Calculated properties

At the r2SCAN+U level, Li₂NiO₂ (P3̄m1) (remark: without scattering by spins) shows a lattice thermal conductivity along the a axis at room temperature from the Boltzmann transport equation with r2SCAN+U of 13.96 W/(m K), a κ_lat,b (300 K, BTE, r²SCAN+U) of 13.96 W/(m K), a lattice thermal conductivity along the c axis at room temperature (BTE, r2SCAN+U) of 9.46 W/(m K), a largest eigenvalue of κ_lat (r2SCAN+U, phonon BTE, T = 300 K) of 13.96 W/(m K) and an average κL at room temperature without isotope scattering (r2SCAN+U, phonon BTE) of 12.73 W/(m K).

According to DFT-r2SCAN, the (100) surface of CaPo (Fm-3m) has a surface energy per unit area of 0.3 J/m2.

At the DFT-HSE06 level, SrGa12O19 (P63/mmc) shows a calculated VBM–CBM gap of 4.0 eV.

At the Boltzmann equation in r2SCAN+U, with Bi's mass set to 45 level, BiNiIO6 (P-31c) (temperature: 300, mass of: Bi, mass: 45.0) (remark: without scattering by spins) shows a directionally averaged κL at room temperature from the r2SCAN+U phonon BTE with one element's mass altered of 6.43 W/(m K), a largest principal value of the r2SCAN+U BTE lattice thermal conductivity tensor at room temperature after mass substitution on one element of 7.01 W/(m K), a lattice thermal conductivity along the least conductive direction at room temperature (BTE, r2SCAN+U, atomic mass of one element modified) of 5.27 W/(m K), a r²SCAN+U Boltzmann-transport phonon thermal conductivity anisotropy factor (maximum/minimum) at room temperature with one element's atomic mass altered of 1.33, a directionally averaged lattice thermal conductivity of the isotopically pure crystal at room temperature from the Boltzmann transport equation using r²SCAN+U, with an altered atomic mass for one element of 6.45 W/(m K) and a r²SCAN+U phonon BTE thermal conductivity in the a direction at room temperature with a modified mass for one atomic species of 7.01 W/(m K).

At the r2SCAN+U level, ZnMnTi₂O₆ (R3) shows a wavenumber of the lowest optical phonon at the Γ point of 140 cm-1.

According to Meep, on r2SCAN, Nb₃O (R3̄c) has an image contrast of the mask's dense lines of 91.8 % and a mask-induced best-focus difference between two pitches of 13.0 nm.

According to evGW0 from r2SCAN, ZrSnSe4 (P-3m1) has a minimum direct band gap (evGW0) of 1.95 eV.

According to DFT-r2SCAN, stannite Cu₂ZnSiTe₄(102) surface has a surface energy per unit area of 0.4 J/m2.

At the r2SCAN, from the Fermi surface level, Ta₂Si (I4/mcm) shows an average plasma frequency ωp of 3.52 eV.

At the r2SCAN+rVV10 level, Sc₂GeO₅(101̄) surface (C2/c) shows an ionization potential of 7.6 eV.

At the DFT-r2SCAN level, Pr₂C₂H (C2/c) shows a ΔHf of -0.4 eV/atom.

At the DFT-PBEsol level, B2 PdIn shows a bulk resistivity at room temperature of 12 μΩ-cm.

According to isotropic Eliashberg theory in r2SCAN, TmZr₂Sn (Cmcm) has a Tc (iso. Eliashberg, r2SCAN) of 0.0 K.

At the DFT-r2SCAN level, Pd₃Se₈ (R3̄) shows a magnetic moment of 0.0 μB per atom.

According to r2SCAN+U, Ho₃WO₇ (C222₁) has a B0 of 157 GPa.

According to DFT-r2SCAN, WSi (Cmcm) has a spin polarization of the current (negative for minority spin) of 0.00 %, a lowest plasma frequency ωp along any direction of 3.45 eV, a ħω_p (largest principal component) of 4.43 eV, a ρλ product of 16.8 10⁻¹⁶ Ω m², a ρλ figure of merit along the optimum axis of 14.1 10⁻¹⁶ Ω m² and a resistivity–mean free path product along the least favorable axis of 20.6 10⁻¹⁶ Ω m².

At the r2SCAN+U level, CuVO3 (C2/c) shows a magnetic moment of 0.0 μB per atom.

At the r2SCAN+U level, Y₃FeO₆ (R3̄) shows a magnetic moment of 0.0 μB per atom.

According to r2SCAN+rVV10, AgGeAs (C2) has a B0 of 63 GPa.

According to DFT-r2SCAN, Sr₃Ga₂As₄ (C2/c) has a cell volume per atom of 27 Å³ per atom.

According to DFT-r2SCAN, Nb₈AlC₄ (C2/m) has a Drude plasma frequency calculated with r2SCAN of 2.77 eV, an electrical resistivity of a square nanowire 8 nm wide at room temperature (r2SCAN) of 66.4 μΩ-cm, a r2SCAN electron-phonon resistivity at 77 K in the Ziman approximation of 9.66 μΩ-cm, a Drude momentum relaxation time at room temperature calculated with r²SCAN of 7.8 fs, a phonon-limited temperature coefficient of resistivity α (r2SCAN, 300 K) of 0.397 % per K and a resistivity anisotropy ρ_max/ρ_min of 2.43.

At the r2SCAN0 level, MgAl6O10 (Cm) shows a magnetic moment of 0.0 μB per atom.

According to r2SCAN+rVV10, KLuZnTe₃(010) surface (Cmcm) has a surface energy per unit area of 0.3 J/m2.

According to DFT-r2SCAN, MgTeO₄ (P2/c) has a crystallographic density Dx of 5.43 g/cm3, a formation energy with respect to competing phases of -54 meV atom⁻¹ and a cohesive energy of the solid of 4.33 eV/atom.

According to DFT-r2SCAN, BaMg₃Ag₂ (Cmcm) has a crystallographic density Dx of 4.46 g/cm3, a formation energy with respect to competing phases of 53 meV atom⁻¹, a cohesive energy of the solid of 2.30 eV/atom and a Fermi-level density of states of 0.55 per eV per atom.

At the r2SCAN+U+rVV10 level, SrMnCl₄ (I4₁/a) shows a cell volume per atom of 26 Å³ per atom.

At the DFT-r2SCAN level, Cu₃VS₄ (P4̄3m) shows a lattice thermal conductivity κa at room temperature from r2SCAN BTE calculations of 8.62 W/(m K), a b-axis lattice thermal conductivity at room temperature from the Boltzmann transport equation with r2SCAN of 8.62 W/(m K), a c-axis lattice thermal conductivity at room temperature from the Boltzmann transport equation with r2SCAN of 8.62 W/(m K), a cutoff MFP giving half of the total lattice thermal conductivity at room temperature by the BTE with the r2SCAN meta-GGA of 115.5 nm, a r2SCAN-BTE orientationally averaged lattice thermal conductivity at room temperature in the isotopically pure limit of 8.70 W/(m K) and a 4ph scattering rate Γ_4ph normalised by the total rate for heat-carrying modes at room temperature (BTE with r2SCAN force constants) of 11.0 %.

At the DFT-r2SCAN level, Mg₂ZrO₄(111̄) surface (C2/m) shows a surface energy per unit area of 1.0 J/m2.

According to DFT-r2SCAN, Rb₂Ti₂O₅ (C2/m) (temperature: 300) has a c-axis lattice thermal conductivity at room temperature from the Boltzmann transport equation with r2SCAN of 1.19 W/(m K).

At the r2SCANh level, In2SiSe (I-42d) shows a calculated minimum direct energy gap of 1.20 eV, a calculated fundamental gap including spin–orbit effects of 1.14 eV, a crystallographic density Dx of 4.87 g/cm3 and a formation energy with respect to competing phases of 68 meV atom⁻¹.

At the DFT-r2SCAN level, Ga₃Se₂S₂ (C2/m) shows a cell volume per atom of 20 Å³ per atom.

At the DFT-HSE06 level, Sr₃Ga₂N₄ (Pnna) shows a calculated VBM–CBM gap of 2.8 eV.